interstitial O atom near the interface of a SiO2 layer on Si(111), 0.7 Å from interface 1 into the Si, q = 0: bonded to 2 Si, q = -2: bonded to 2 Si | HISS (remark: one site in one model; shallow levels aren't counted) | charge state stable for all Fermi levels in the Si band gap: 0.00 e
regular Si-Si bond with added NH near the interface of Si4O5N2 on Si(001), z = 0.1 Å into amorphous Si4O5N2, with z = 0 at interface 2 | r2SCAN meta-GGA (remark: one site in one model; shallow levels aren't counted; a lower structure may be missing; the passivant doesn't stay bonded at the defect; the defect moves or rebonds away from this site) | charge state stable for all Fermi levels in the Si band gap: 0.00 e